Relaxed structures from a DFT study of these cases:
- the N-O pair (N off-centre on a vacant Ni site and O off-centre on a vacant Ni site) in NiSi (Pnma); MnP type structure, 96-site supercell
- N off-centre on a vacant Ni site in NiSi (Pnma); MnP type structure, 96-site supercell
- O off-centre on a vacant Ni site in NiSi (Pnma); MnP type structure, 96-site supercell

They can include metastable forms, forms that only their symmetry keeps from distorting, and reference structures, such as a clean host or a free molecule. Many lattices were held, and may come from another functional. Learned potentials proposed many of the starting structures, and made any amorphous part.

A supercell with N in place of Ni and O in place of Ni (1 N, 46 Ni, 1 O and 48 Si atoms), relaxed in r2SCAN:
96
Lattice="0 0 -11.1399 0 -10.0301 -5.5699 -10.2255 0 -5.5699" pbc="T T T"
Ni -10.183 -9.174 -21.233
Si -9.293 -9.177 -19.036
Si -9.289 -5.837 -19.038
Ni -7.695 -7.486 -18.455
Ni -5.16 -7.496 -17.765
Si -6.769 -9.176 -17.217
Si -6.712 -5.799 -17.182
Si -8.553 -7.471 -16.254
Si -8.637 -4.19 -16.258
Si -3.494 -7.506 -16.243
Si -8.658 -0.846 -16.223
Ni -5.09 -9.173 -15.727
Ni -10.191 -5.856 -15.654
Ni -10.136 -9.16 -15.641
Ni -5.065 -5.764 -15.638
N -6.046 -2.453 -15.358
Ni -2.553 -9.201 -14.977
Ni -7.614 -9.149 -14.977
Ni -2.513 -5.884 -14.956
Ni -7.605 -5.798 -14.983
Ni -7.917 -2.538 -14.912
Si -6.009 -4.06 -14.458
Si -6.023 -0.893 -14.455
Si -6.001 -7.518 -14.404
Si -0.909 -7.536 -14.376
Si -9.302 -5.85 -13.468
Si -4.169 -9.314 -13.425
Si -9.298 -9.203 -13.44
Si -4.203 -5.909 -13.433
Si -9.419 -2.535 -13.362
Si -3.993 -2.506 -13.326
Ni -7.699 -7.529 -12.884
Ni -2.581 -7.535 -12.864
Ni -2.578 -4.255 -12.874
Ni -7.701 -4.205 -12.894
Ni -7.721 -0.833 -12.874
Ni -2.563 -0.77 -12.874
Ni -5.149 -4.15 -12.288
Ni -5.163 -0.868 -12.285
Ni -5.152 -7.666 -12.214
Ni -0.02 -7.515 -12.186
Ni -0.057 -4.196 -12.192
Si -6.753 -9.26 -11.572
Si -1.61 -9.169 -11.552
Si -6.728 -5.872 -11.645
Si -1.64 -5.882 -11.589
Si -6.79 -2.531 -11.642
Si -1.673 -2.513 -11.623
Si -8.541 -7.544 -10.684
Si -3.498 -7.55 -10.678
Si -8.585 -4.219 -10.709
Si -3.478 -4.18 -10.696
Si -8.586 -0.83 -10.666
Si -3.5 -0.838 -10.697
Ni -5.086 -2.545 -10.166
Ni -5.053 -9.243 -10.056
Ni -10.168 -5.884 -10.085
Ni -5.072 -5.848 -10.132
Ni -10.176 -2.513 -10.081
Ni -0.039 -2.522 -10.072
Ni -7.608 -9.23 -9.402
Ni -2.483 -9.139 -9.376
Ni -2.536 -5.866 -9.418
Ni -7.606 -5.844 -9.423
Ni -7.637 -2.571 -9.405
Ni -2.558 -2.492 -9.39
Si -6.224 -0.854 -9.083
Si -6.012 -7.522 -8.838
Si -0.894 -7.506 -8.789
Si -5.999 -4.172 -8.834
Si -0.956 -4.203 -8.806
Si -0.904 -0.806 -8.832
Si -4.188 -9.161 -7.879
Si -4.222 -5.839 -7.912
Si -9.347 -2.524 -7.887
Si -4.149 -2.363 -7.766
O -5.081 -0.82 -7.778
Ni -2.6 -7.493 -7.295
Ni -2.607 -4.211 -7.282
Ni -7.689 -4.136 -7.265
Ni -7.772 -0.909 -7.209
Ni -2.457 -0.818 -7.244
Ni -5.127 -4.11 -6.702
Ni -0.029 -7.515 -6.608
Ni -0.076 -4.228 -6.592
Ni -0.021 -0.799 -6.607
Si -1.645 -9.16 -6.017
Si -1.665 -5.859 -5.992
Si -1.644 -2.521 -6.009
Si -6.583 -2.501 -5.942
Si -3.487 -4.148 -5.081
Si -3.458 -0.784 -5.113
Ni -2.505 -2.495 -3.839
Si -0.901 -4.203 -3.258
Si -0.9 -0.811 -3.273
Ni -0.071 -0.835 -1.06

A supercell with N in place of Ni and O in place of Ni (1 N, 46 Ni, 1 O and 48 Si atoms), relaxed in r2SCAN:
96
Lattice="0 0 -11.1399 0 -10.0301 -5.5699 -10.2255 0 -5.5699" pbc="T T T"
Ni -10.172 -9.2 -21.24
Si -9.302 -9.199 -19.04
Si -9.248 -5.824 -18.994
Ni -7.7 -7.508 -18.449
Ni -5.162 -7.473 -17.799
Si -6.75 -9.173 -17.208
Si -6.718 -5.812 -17.086
Si -8.588 -7.515 -16.268
Si -3.452 -7.473 -16.273
Si -8.627 -0.859 -16.26
Si -8.653 -4.134 -16.245
Ni -10.17 -9.181 -15.66
Ni -5.1 -9.017 -15.682
N -6.036 -2.668 -15.293
Ni -7.627 -9.197 -14.995
Ni -2.516 -9.182 -14.995
Ni -2.392 -5.865 -14.983
Ni -7.796 -5.801 -15.011
Ni -7.926 -2.472 -14.875
O -5.169 -5.7 -14.554
Si -6.086 -7.317 -14.492
Si -0.871 -7.539 -14.383
Si -6.18 -4.223 -14.364
Si -6.033 -1.008 -14.433
Si -4.225 -9.119 -13.541
Si -9.252 -9.221 -13.448
Si -9.377 -5.854 -13.437
Si -9.45 -2.498 -13.357
Si -4.05 -2.51 -13.368
Si -4.037 -5.839 -13.244
Ni -2.591 -7.56 -12.896
Ni -7.692 -7.499 -12.893
Ni -2.567 -4.181 -12.885
Ni -7.718 -0.838 -12.853
Ni -2.585 -0.782 -12.878
Ni -7.761 -4.189 -12.821
Ni -5.166 -0.874 -12.262
Ni -5.16 -7.557 -12.189
Ni -0.042 -7.526 -12.201
Ni -0.045 -4.176 -12.204
Ni -5.167 -4.089 -12.192
Si -6.773 -9.228 -11.63
Si -1.664 -9.198 -11.569
Si -6.765 -5.851 -11.608
Si -1.63 -5.866 -11.626
Si -6.795 -2.498 -11.575
Si -1.667 -2.479 -11.61
Si -8.554 -7.561 -10.675
Si -3.498 -7.578 -10.674
Si -3.47 -4.155 -10.671
Si -8.59 -0.824 -10.673
Si -3.524 -0.799 -10.682
Si -8.598 -4.178 -10.638
Ni -5.095 -9.311 -10.077
Ni -10.135 -5.883 -10.079
Ni -5.069 -5.86 -10.145
Ni 0 -5.86 -10.089
Ni -10.194 -2.496 -10.094
Ni -5.073 -2.487 -10.085
Ni -0.034 -2.49 -10.074
Ni -2.505 -5.882 -9.455
Ni -7.613 -9.283 -9.419
Ni -2.514 -9.205 -9.392
Ni -7.613 -5.863 -9.41
Ni -7.607 -2.484 -9.389
Ni -2.544 -2.469 -9.4
Si -6.041 -7.562 -8.871
Si -6.009 -0.77 -8.859
Si -0.905 -7.547 -8.815
Si -6.02 -4.196 -8.846
Si -0.951 -4.184 -8.83
Si -0.945 -0.8 -8.802
Si -4.173 -5.925 -7.987
Si -4.221 -9.185 -7.899
Si -9.312 -2.508 -7.891
Si -4.221 -2.511 -7.853
Ni -2.592 -7.544 -7.324
Ni -2.611 -4.195 -7.338
Ni -2.627 -0.811 -7.297
Ni -7.632 -4.055 -7.213
Ni -7.637 -0.983 -7.222
Ni -5.092 -4.352 -6.711
Ni -5.126 -0.731 -6.693
Ni -0.029 -7.552 -6.619
Ni -0.081 -4.204 -6.59
Ni -0.079 -0.794 -6.594
Si -1.648 -9.183 -6.015
Si -1.635 -5.872 -6.027
Si -1.678 -2.505 -6.041
Si -6.24 -2.58 -5.942
Si -3.428 -4.228 -5.166
Si -3.5 -0.869 -5.094
Ni -2.521 -2.531 -3.855
Si -0.856 -4.188 -3.257
Si -0.898 -0.826 -3.254
Ni -0.042 -0.825 -1.064

A supercell with N in place of Ni and O in place of Ni (1 N, 46 Ni, 1 O and 48 Si atoms), relaxed in r2SCAN:
96
Lattice="0 0 -11.1399 0 -10.0301 -5.5699 -10.2255 0 -5.5699" pbc="T T T"
Ni -10.154 -9.18 -21.214
Si -9.343 -9.178 -19.02
Si -9.272 -5.827 -19.029
Ni -7.712 -7.515 -18.452
Ni -5.147 -7.681 -17.803
Si -6.791 -9.24 -17.192
Si -6.721 -5.853 -17.193
Si -8.545 -7.491 -16.254
Si -8.644 -4.187 -16.268
Si -3.497 -7.515 -16.248
Si -8.642 -0.875 -16.217
Ni -10.158 -9.155 -15.66
Ni -5.082 -9.175 -15.691
Ni -10.197 -5.869 -15.662
Ni -5.067 -5.776 -15.646
N -6.071 -2.524 -15.368
Ni -7.604 -9.182 -14.981
Ni -2.513 -9.182 -14.994
Ni -2.512 -5.854 -14.965
Ni -7.617 -5.776 -14.988
Ni -7.954 -2.578 -14.86
Si -6.296 -0.93 -14.6
Si -6.027 -7.478 -14.415
Si -0.907 -7.517 -14.375
Si -6.026 -4.074 -14.434
Si -4.193 -9.122 -13.535
Si -9.314 -5.832 -13.478
O -5.033 -0.958 -13.47
Si -9.247 -9.192 -13.443
Si -4.211 -5.827 -13.447
Si -9.482 -2.527 -13.345
Si -3.975 -2.327 -13.187
Ni -7.701 -7.484 -12.888
Ni -2.599 -7.503 -12.877
Ni -7.717 -4.183 -12.864
Ni -2.585 -4.223 -12.882
Ni -7.846 -0.851 -12.839
Ni -2.407 -0.771 -12.821
Ni -5.142 -4.022 -12.288
Ni -5.165 -7.526 -12.212
Ni -0.037 -7.497 -12.183
Ni -0.05 -4.2 -12.203
Si -6.782 -9.2 -11.642
Si -1.657 -9.175 -11.585
Si -1.652 -5.861 -11.596
Si -6.732 -5.819 -11.628
Si -6.787 -2.478 -11.596
Si -1.627 -2.524 -11.602
Si -3.543 -0.824 -10.761
Si -3.49 -7.564 -10.686
Si -8.556 -7.512 -10.685
Si -8.574 -4.186 -10.683
Si -3.486 -4.175 -10.681
Si -8.598 -0.832 -10.652
Ni -5.104 -9.221 -10.131
Ni -10.169 -5.866 -10.083
Ni -5.068 -5.876 -10.129
Ni -10.19 -2.516 -10.089
Ni -5.061 -2.516 -10.086
Ni -0.033 -2.528 -10.055
Ni -7.636 -9.206 -9.409
Ni -2.52 -9.216 -9.392
Ni -2.531 -5.893 -9.426
Ni -7.603 -5.847 -9.409
Ni -7.601 -2.524 -9.396
Ni -2.544 -2.493 -9.408
Si -6.02 -0.824 -8.865
Si -6.018 -7.571 -8.836
Si -0.904 -7.536 -8.806
Si -5.99 -4.214 -8.83
Si -0.968 -4.219 -8.803
Si -0.954 -0.811 -8.828
Si -4.176 -9.359 -7.869
Si -4.2 -5.969 -7.925
Si -9.297 -2.535 -7.887
Si -4.207 -2.508 -7.832
Ni -2.574 -7.54 -7.302
Ni -2.627 -4.21 -7.284
Ni -2.611 -0.818 -7.304
Ni -7.631 -4.088 -7.232
Ni -7.649 -0.964 -7.217
Ni -5.095 -4.318 -6.696
Ni -5.125 -0.699 -6.711
Ni -0.018 -7.509 -6.619
Ni -0.089 -4.234 -6.58
Ni -10.217 -0.829 -6.637
Ni -0.097 -0.796 -6.595
Si -1.592 -9.151 -5.991
Si -1.668 -5.872 -6.004
Si -6.296 -2.534 -6.011
Si -1.676 -2.511 -6.027
Si -3.486 -4.149 -5.08
Si -3.495 -0.834 -5.126
Ni -2.529 -2.474 -3.821
Si -0.904 -4.182 -3.26
Si -0.838 -0.816 -3.275

A supercell with N in place of Ni and O in place of Ni (1 N, 46 Ni, 1 O and 48 Si atoms), relaxed in r2SCAN:
96
Lattice="0 0 -11.1399 0 -10.0301 -5.5699 -10.2255 0 -5.5699" pbc="T T T"
Ni -10.199 -9.216 -21.233
Si -9.337 -9.205 -19.033
Si -9.322 -5.856 -19.041
Ni -7.725 -7.519 -18.451
Ni -5.177 -7.512 -17.771
Si -6.783 -5.789 -17.188
Si -6.784 -9.152 -17.146
O -7.489 -2.508 -16.379
Si -3.497 -7.502 -16.257
Si -8.539 -3.984 -16.282
Si -8.539 -1.031 -16.282
Si -8.583 -7.453 -16.237
Ni -10.186 -9.162 -15.659
Ni -5.085 -9.179 -15.673
Ni -10.199 -5.829 -15.663
Ni -5.093 -5.775 -15.637
Ni -2.523 -9.176 -14.998
Ni -7.636 -9.134 -14.997
Ni -2.513 -5.871 -14.97
Ni -7.663 -5.681 -15.013
N -5.605 -2.508 -14.81
Si -6.063 -7.478 -14.422
Si -0.915 -7.541 -14.394
Si -6.113 -4.181 -14.253
Si -6.113 -0.834 -14.253
Si -9.201 -2.508 -13.557
Si -9.322 -9.189 -13.471
Si -4.194 -9.138 -13.508
Si -9.337 -5.84 -13.463
Si -4.221 -5.838 -13.464
Si -4.189 -2.508 -13.528
Ni -7.725 -7.526 -12.881
Ni -2.6 -7.504 -12.879
Ni -2.615 -4.172 -12.907
Ni -2.615 -0.843 -12.907
Ni -7.773 -4.23 -12.795
Ni -7.773 -0.785 -12.795
Ni -5.177 -7.534 -12.201
Ni -0.047 -7.506 -12.197
Ni -5.173 -4.168 -12.176
Ni -0.031 -4.139 -12.194
Ni -5.173 -0.847 -12.176
Si -6.783 -9.257 -11.618
Si -1.64 -9.188 -11.612
Si -6.784 -5.893 -11.576
Si -1.642 -5.824 -11.618
Si -6.79 -2.508 -11.612
Si -1.688 -2.508 -11.608
Si -8.583 -7.592 -10.667
Si -3.497 -7.543 -10.688
Si -3.487 -4.189 -10.676
Si -3.487 -0.826 -10.676
Si -8.606 -4.2 -10.633
Si -8.606 -0.815 -10.633
Ni -5.093 -9.27 -10.067
Ni -10.186 -5.883 -10.089
Ni -5.085 -5.866 -10.103
Ni -10.185 -2.508 -10.091
Ni -5.083 -2.508 -10.081
Ni -0.032 -2.508 -10.076
Ni -7.663 -9.365 -9.443
Ni -2.513 -9.174 -9.4
Ni -7.636 -5.911 -9.427
Ni -2.523 -5.87 -9.428
Ni -7.623 -2.508 -9.412
Ni -2.548 -2.508 -9.407
Si -6.063 -7.567 -8.852
Si -0.915 -7.504 -8.825
Si -6.033 -4.197 -8.802
Si -0.931 -4.176 -8.813
Si -6.033 -0.818 -8.802
Si -0.931 -0.839 -8.813
Si -4.221 -9.207 -7.894
Si -4.194 -5.907 -7.938
Si -9.28 -2.508 -7.912
Si -4.245 -2.508 -7.872
Ni -7.771 -4.263 -7.4
Ni -7.771 -0.752 -7.4
Ni -2.6 -7.541 -7.309
Ni -2.605 -4.187 -7.319
Ni -2.605 -0.829 -7.319
Ni -0.047 -7.539 -6.627
Ni -5.111 -4.28 -6.636
Ni -0.049 -4.153 -6.624
Ni -0.049 -0.862 -6.624
Ni -5.111 -0.735 -6.636
Si -1.649 -2.508 -6.054
Si -1.642 -9.221 -6.048
Si -1.64 -5.857 -6.042
Si -5.752 -2.508 -5.494
Si -3.418 -4.203 -5.131
Si -3.418 -0.812 -5.131
Ni -2.471 -2.508 -3.878
Si -0.897 -4.188 -3.257
Si -0.897 -0.827 -3.257
Ni -0.031 -0.876 -1.054

A supercell with N in place of Ni and O in place of Ni (1 N, 46 Ni, 1 O and 48 Si atoms), relaxed in r2SCAN:
96
Lattice="0 0 -11.1399 0 -10.0301 -5.5699 -10.2255 0 -5.5699" pbc="T T T"
Ni -10.191 -9.162 -21.203
Si -9.306 -9.177 -19.04
Si -9.272 -5.825 -19.029
Ni -7.702 -7.53 -18.446
Ni -5.169 -7.516 -17.764
Si -6.722 -9.226 -17.209
Si -6.777 -5.818 -17.181
Si -8.554 -7.501 -16.247
Si -3.5 -7.471 -16.232
Si -8.671 -4.169 -16.236
Si -8.671 -0.846 -16.236
Ni -10.158 -9.163 -15.657
Ni -5.072 -9.18 -15.689
Ni -10.191 -5.883 -15.633
Ni -5.091 -5.747 -15.641
N -6.124 -2.508 -15.333
Ni -7.603 -9.178 -14.983
Ni -2.528 -9.157 -14.966
Ni -7.63 -5.795 -14.983
Ni -2.528 -5.763 -14.992
Ni -7.982 -2.508 -14.886
Si -6.028 -7.482 -14.411
Si -0.928 -7.487 -14.372
Si -6.093 -4.078 -14.44
Si -6.093 -0.937 -14.44
Si -9.272 -9.22 -13.459
Si -4.198 -9.131 -13.504
Si -9.306 -5.869 -13.47
Si -4.22 -5.817 -13.455
Si -3.681 -2.508 -13.541
Si -9.464 -2.508 -13.337
Ni -7.702 -7.515 -12.876
Ni -2.608 -7.484 -12.877
Ni -7.724 -4.178 -12.858
Ni -7.724 -0.837 -12.858
Ni -2.556 -4.304 -12.827
Ni -2.556 -0.711 -12.827
Ni -5.099 -3.99 -12.35
Ni -5.099 -1.025 -12.35
Ni -5.169 -7.529 -12.194
Ni -0.022 -7.51 -12.186
Ni -0.055 -4.194 -12.206
Si -1.669 -2.508 -11.658
Si -6.777 -9.227 -11.611
Si -1.65 -9.161 -11.594
Si -6.722 -5.819 -11.639
Si -6.779 -2.508 -11.6
Si -1.636 -5.906 -11.543
Si -3.5 -7.574 -10.662
Si -8.554 -7.544 -10.677
Si -8.563 -4.201 -10.665
Si -3.485 -4.195 -10.68
Si -8.563 -0.814 -10.665
Si -3.485 -0.821 -10.68
Ni -5.091 -9.298 -10.071
Ni -10.158 -5.882 -10.087
Ni -5.072 -5.865 -10.119
Ni -10.184 -2.508 -10.072
Ni -5.062 -2.508 -10.094
Ni -0.069 -2.508 -10.067
Ni -7.63 -9.25 -9.413
Ni -2.528 -9.283 -9.422
Ni -7.603 -5.867 -9.413
Ni -2.528 -5.888 -9.396
Ni -7.623 -2.508 -9.402
Ni -2.542 -2.508 -9.393
Si -6.028 -7.563 -8.841
Si -0.928 -7.558 -8.802
Si -6.029 -4.199 -8.837
Si -0.97 -4.211 -8.796
Si -6.029 -0.816 -8.837
Si -0.97 -0.804 -8.796
Si -4.22 -9.228 -7.885
Si -4.198 -5.914 -7.935
Si -9.343 -2.508 -7.89
Si -4.242 -2.508 -7.851
Ni -2.608 -7.562 -7.307
Ni -2.621 -4.15 -7.227
Ni -7.674 -4.055 -7.224
Ni -7.674 -0.96 -7.224
Ni -2.621 -0.865 -7.227
Ni -5.138 -4.303 -6.695
Ni -5.138 -0.712 -6.695
Ni -0.022 -7.535 -6.616
Ni -0.043 -4.269 -6.593
Ni -0.043 -0.746 -6.593
Si -1.468 -2.508 -6.149
Si -1.636 -9.139 -5.973
Si -1.65 -5.884 -6.024
Si -6.342 -2.508 -5.972
Si -3.542 -4.112 -5.091
Si -3.542 -0.903 -5.091
O -3.599 -2.508 -4.217
Si -0.924 -4.178 -3.275
Si -0.924 -0.838 -3.275
Ni -0.055 -0.821 -1.066
